crystal; symmetry; system; theory; remark; result
ZrNiGe(101̄0); P6₃mc; slab thickness = 7.1 Å; GGA-PBEsol; -; calculated energy band gap 0.0 eV
MgZn₃Se₄; P4̄3m; -; r²SCAN; -; cell length a 5.737 Å
LiSc₂BiO₆; R3; -; HISS; -; "c13 60.04 GPa; c33 175.8 GPa; c44 61.86 GPa; ν_VRH 0.265"
Ta₆SnAu; Pm3̄; -; SG4; -; average volume per atom 18 Å3/atom
B2 VRu; Pm3̄m; Mn on the vanadium site (Mn_V), Mn doping level: 25%; r²SCAN; doubtful: the cells may be in different spin or electronic states, so their differences needn't come from the stated change; DOS within ~0.4 eV of E_F 0.810 states/eV per atom
dizirconium carbide; P3̄m1; neutral C vacancy (V_C), C-rich limit, 27-atom supercell; r²SCAN; -; formation energy 2.9 eV
Ag₂SnSTe₂(100); Cmc2₁; slab thickness = 19.9 Å; rev-vdW-DF2; doubtful: it includes the strain energy of another functional's geometry; surface energy σ 0.2 J/m²
In₂Se₅; I4/m; -; r²SCAN; -; average volume per atom 28 Å3/atom
hexagonal pentatitanium trisilicide; -; vanadium on the Ti site (8-fold site), 1 out of 30; r²SCAN; -; substitution energy E_sub 0.0 eV
ScNbGe; I4/mmm; -; PET-MAD-S 1.6 (machine-learned potential); -; E_form -0.7 eV/atom
L12-ordered Au₃Cu; -; Bi on the Au site (Bi_Au), 1 out of 24; optB86b-vdW; doubtful: it includes the strain energy of another functional's geometry; substitution energy E_sub 0.8 eV
CoNi₅; Cmmm; -; r²SCAN; -; "cell length a 3.489 Å; b lattice parameter 10.45 Å; unit-cell edge length c 3.475 Å; volumetric mass density 9.240 g/cc; nearest-neighbor distance averaged over all atoms 2.451 Å; shortest nearest-neighbor distance 2.445 Å"
CsFe₂Se₃(110); Cmcm; slab thickness = 14.8 Å; HSE; -; "DOS within ~0.2 eV of E_F 0.253 states/eV per atom; spin polarization near E_F 99.53 %; largest single-site spin moment (m_max) 2.639 Bohr magnetons"
NiGeO₃(112̄0); R3̄; slab thickness = 7.4 Å; HSE; -; magnetic moment per atom 0.4 μB per atom
In7GaSe6S2; P3m1; neutral S interstitial, 48-atom cell, from the pure elements; LDA; doubtful: it includes the strain energy of another functional's geometry; formation energy 0.5 eV
Ba₂Sr₃Ga₅Sn; P6̄m2; neutral interstitial H atom (Hᵢ), periodic cell with 33 atoms; HISS; -; DOS within ~0.4 eV of E_F 0.238 states/eV per atom